Simulation summary

Crystal & Space group & Functional & Result \\
\hline
C$_{10}$H$_6$Te$_2$ & P-1 & LDA & electron effective mass 1.86 m₀ \\
InCu$_2$BTe$_4$ & I-4 & DD-r2SCANH & theoretical band gap E$_g$ 1.42 eV \\